Computed values

r2SCAN predicts that CaHfSiO5(100) in C2/c (outermost layer O, subsurface O and CaHfSiO) has an occupied surface-state level above the bulk VBM of 0.58 eV, an energy of the lowest unoccupied surface state below the CBM of 0.16 eV and a direction-averaged surface stress (tensile positive) of 2.3 N/m.

HSE06 predicts that ZnInON(010) in Pmc21 (outermost layer InO, subsurface ZnN, from the bulk band edges) has a conduction band minimum below the vacuum level of 4.31 eV.

HSE06 predicts that La2NbO5(321) in I4/m (outermost layer O, subsurface O and LaNbO, from the bulk band edges) has a conduction band minimum below the vacuum level of 3.68 eV.

HSE06 predicts that interstitial H in NaBS2 in R-3c has a transition level (−1/+1) above E_v of 1.51 eV and a transition level (−1/+1) below E_c of 1.99 eV.

r2SCAN gives Co2Ni3Cu(001) in P4/mmm (outermost layer Ni, subsurface Co) an electron work function of 4.56 eV.

r2SCAN with HSE06 band edges predicts that Cd vacancy in chalcopyrite CdSiAs2 in I-42d (remark: further charges may be stable) has a number of singly occupied orbitals in the -1 charge state of 1 and a number of singly occupied orbitals in the -2 charge state of 0.00.

r2SCAN+rVV10 gives a randomly substituted solid solution of SnTe0.25Se0.75 in Pnma a volume per atom of 28.6 Å^3/atom.

r2SCAN gives Mn13Si3(001) in P4mm (outermost layer Mn, subsurface 2 Si, Mn, 4 Mn and Mn2Si) an electron work function of 3.99 eV.

r2SCAN gives ScMg2Ag(100) in F-43m (outermost layer MgAg, subsurface ScMg) an electron work function of 3.62 eV.

r2SCAN with HSE06 band edges gives oxygen at the phosphorus position in YP5 (yttrium pentaphosphide) in P21/m (crystallographic site 4f, (x, y, z) = (0.29, 0.53, 0.4)) a donor level (0/+1) above E_v of 0.63 eV and a donor ionization energy (0/+1) of 0.07 eV.

r2SCAN predicts that a neutral zinc monovacancy in ordered ZnSe0.25S0.75 in P-43m (Zn-rich chemical potentials) has an E_form of 4.31 eV.

HSE06 predicts that migration of the manganese interstitial in ZrO2 (zirconia) in P21/c (monoclinic, 3+ charge state, unpaired electrons: 4) has an energy barrier for migration along [1 0 1] of 2.58 eV.